When RbKSnSeS2 (space group P-1, no. 2) is calculated with r2SCAN+rVV10, the electrons per atom (filled shells, Rb 4p) is 6.0, the band centre from the valence band top (filled shells, Rb 4p) is -10.03 eV, the electrons per atom (filled shells, K 3p) is 6.0, the band centre from the valence band top (filled shells, K 3p) is -12.79 eV, the electrons per atom (filled shells, Sn 5s) is 1.2 and the band centre from the valence band top (filled shells, Sn 5s) is -7.80 eV.
When Hf6CuTe2 (space group P-62m) is calculated with r²SCAN, the electrons per atom (filled shells, Hf 5d) is 3.3, the band centre from the Fermi level (filled shells, Hf 5d) is -2.11 eV, the electrons per atom (filled shells, Cu 3d) is 9.5, the band centre from the Fermi level (filled shells, Cu 3d) is -3.94 eV, the electrons per atom (filled shells, Te 5s) is 1.5 and the band centre from the Fermi level (filled shells, Te 5s) is -13.61 eV.
We ran r²SCAN on Na5WO6 (space group C2/m) and found that its electrons per atom (filled shells, W 5d) is 3.0, its band centre from the Fermi level (filled shells, W 5d) is -3.83 eV, its electrons per atom (filled shells, O 2p) is 5.0 and its band centre from the Fermi level (filled shells, O 2p) is -1.77 eV.
When RbPbBeBr5 (space group C2/c, no. 15) is calculated with r2SCAN+rVV10, the electrons per atom (filled shells, Rb 4p) is 6.0, the band centre from the valence band top (filled shells, Rb 4p) is -9.69 eV, the electrons per atom (filled shells, Pb 6s) is 2.0, the band centre from the valence band top (filled shells, Pb 6s) is -6.57 eV, the electrons per atom (filled shells, Pb 6p) is 1.4 and the electrons per atom (filled shells, Br 4p) is 5.4.
We ran r2SCAN+U+rVV10 on Tl3NiCl6 (space group P21/c, no. 14) and found that its electrons per atom (filled shells, Tl 6s) is 1.8, its band centre from the Fermi level (filled shells, Tl 6s) is -3.78 eV, its electrons per atom (filled shells, Tl 6p) is 0.8, its electrons per atom (filled shells, Ni 3d) is 8.3, its band centre from the Fermi level (filled shells, Ni 3d) is -3.80 eV and its electrons per atom (filled shells, Cl 3p) is 5.5.
When Sc2Ru3Sn (space group P-3m1, no. 164) is calculated with r²SCAN, the electrons per atom (filled shells, Sn 5p) is 2.7 and the band centre from the Fermi level (filled shells, Sn 5p) is -3.52 eV.
When Pd2PtTe2 (space group Ibam, no. 72) is calculated with r²SCAN, the electrons per atom (filled shells, Pd 4d) is 9.3, the band centre from the Fermi level (filled shells, Pd 4d) is -2.97 eV, the electrons per atom (filled shells, Pt 5d) is 8.9, the band centre from the Fermi level (filled shells, Pt 5d) is -3.84 eV, the electrons per atom (filled shells, Te 5s) is 1.8 and the band centre from the Fermi level (filled shells, Te 5s) is -12.33 eV.
We ran r2SCAN+rVV10 on BaLaCu2Sb2 (space group P-3m1, no. 164) and found that its electrons per atom (filled shells, Ba 5p) is 6.0, its band centre from the Fermi level (filled shells, Ba 5p) is -14.23 eV, its electrons per atom (filled shells, La 5d) is 2.3, its band centre from the Fermi level (filled shells, La 5d) is -2.42 eV, its electrons per atom (filled shells, La 4f) is 0.2 and its band centre from the Fermi level (filled shells, La 4f) is -2.11 eV.
When CsZnFe2Cl8 (space group C2/m, no. 12) is calculated with r2SCAN+U+rVV10, the electrons per atom (filled shells, Cs 5p) is 6.0, the band centre from the Fermi level (filled shells, Cs 5p) is -7.41 eV, the electrons per atom (filled shells, Zn 3d) is 10, the band centre from the Fermi level (filled shells, Zn 3d) is -6.58 eV, the electrons per atom (filled shells, Fe 3d) is 6.0 and the band centre from the Fermi level (filled shells, Fe 3d) is -5.50 eV.
We ran r²SCAN on Y2PdAu (space group P21/m, no. 11) and found that its electrons per atom (filled shells, Y 4d) is 2.0, its band centre from the Fermi level (filled shells, Y 4d) is -2.30 eV, its electrons per atom (filled shells, Pd 4d) is 9.3, its band centre from the Fermi level (filled shells, Pd 4d) is -3.28 eV, its electrons per atom (filled shells, Au 5d) is 9.5 and its band centre from the Fermi level (filled shells, Au 5d) is -5.38 eV.
We ran r²SCAN on Th2CP (space group R-3m, no. 166) and found that its electrons per atom (filled shells, Th 6d) is 2.5, its electrons per atom (filled shells, Th 5f) is 0.5, its band centre from the Fermi level (filled shells, Th 5f) is -1.89 eV, its electrons per atom (filled shells, C 2p) is 3.2, its band centre from the Fermi level (filled shells, C 2p) is -1.86 eV and its electrons per atom (filled shells, P 3p) is 3.7.
When Ca5Cu2In (space group I4/mcm, no. 140) is calculated with r²SCAN, the electrons per atom (filled shells, Cu 3d) is 9.9, the band centre from the Fermi level (filled shells, Cu 3d) is -2.99 eV, the electrons per atom (filled shells, In 5s) is 1.7, the band centre from the Fermi level (filled shells, In 5s) is -5.31 eV, the electrons per atom (filled shells, In 5p) is 3.8 and the band centre from the Fermi level (filled shells, In 5p) is -1.18 eV.
When C4H8AsOPS2 (space group P-1, no. 2) is calculated with r2SCAN+rVV10, the electrons per atom (filled shells, S 3p) is 4.2 and the band centre from the valence band top (filled shells, S 3p) is -2.04 eV.
When KZnUTe3 (space group P21/m, no. 11) is calculated with r2SCAN+rVV10, the electrons per atom (filled shells, K 3p) is 6.0, the band centre from the Fermi level (filled shells, K 3p) is -15.33 eV, the electrons per atom (filled shells, Zn 3d) is 10, the band centre from the Fermi level (filled shells, Zn 3d) is -8.47 eV, the electrons per atom (filled shells, U 6d) is 2.2 and the electrons per atom (filled shells, U 5f) is 3.2.
We ran r2SCAN+rVV10 on RbSrInBr6 (space group P-31c) and found that its electrons per atom (filled shells, Rb 4p) is 6.0, its band centre from the valence band top (filled shells, Rb 4p) is -8.78 eV, its electrons per atom (filled shells, In 5s) is 0.9, its band centre from the valence band top (filled shells, In 5s) is -5.18 eV, its electrons per atom (filled shells, In 5p) is 1.5 and its electrons per atom (filled shells, Br 4p) is 5.6.
We ran r²SCAN on Mn2Zn6Ga (space group Fmmm, no. 69) and found that its electrons per atom (filled shells, Mn 3d) is 5.8, its band centre from the Fermi level (filled shells, Mn 3d) is -2.70 eV, its electrons per atom (filled shells, Zn 3d) is 10, its band centre from the Fermi level (filled shells, Zn 3d) is -7.80 eV, its electrons per atom (filled shells, Ga 4s) is 1.5 and its band centre from the Fermi level (filled shells, Ga 4s) is -7.08 eV.